## SrCdPb (space group #186)
DFT (r2SCAN) results
volume: 30.5 Å³/atom

## CrPS4 (space group #12)
r²SCAN+rVV10 results
density: 2.89 g/cm³
energy above competing phases: -61 meV/atom
cohesive energy: 3.89 eV/atom
experimental value: CrPS4 (C2): density = 2.88 g/cm³ (directly measured density)

## LiNbO3-type MnTiO3
DFT (r2SCAN) results
theoretical least direct gap: 1.67 eV

## Ba4CaScRuMoO12 (space group #59)
r²SCAN+U+rVV10 results
largest atomic moment: 1.50 μB
magnetisation: 0.00 T
lead of parallel spins over the best other order: -28 meV per magnetic atom

## TiSe5 (space group #63)
rev-vdW-DF2 results
density: 5.05 g/cm³
energy above competing phases: -11 meV/atom
states at Fermi level: 0.01 per eV per atom

## ZnAlPO (space group P4/nmm)
r²SCAN+rVV10 results
density: 3.83 g/cm³
energy above competing phases: 239 meV/atom
cohesive energy: 4.35 eV/atom

## Ba2Fe6O11 (space group C2)
hybrid DFT (HSE06) results
net moment: 0.00 μB/atom

## Zr2RuO6 (space group #139)
DFT (r2SCAN) results
volume: 10.0 Å³/atom

## VCu (space group #129)
DFT (r2SCAN) results
volume: 12.6 Å³/atom

## MnFeO2(OH) (space group Cmc21)
r²SCAN+U+rVV10 results
volume: 9.7 Å³/atom

## Au2Al3Si5 (space group #143)
DFT (r2SCAN) results
net moment: 0.00 μB/atom

## Ru2IrO5 (space group #6)
DFT (r2SCAN) results
density: 9.09 g/cm³
energy above competing phases: 57 meV/atom
cohesive energy: 5.26 eV/atom
states at Fermi level: 0.45 per eV per atom